Simulation summary

## O3c vacancy with Ta and Sr neighbors in HfO2 under Δμ(O) = −1 eV
VASP (PBEsol, Makov-Payne) results
thermal trap depth of the first electron: 1.15 eV
photoionization energy of the first trapped electron: 2.28 eV
U (correlation energy): 0.300 eV
binding energy Eb: 1.96 eV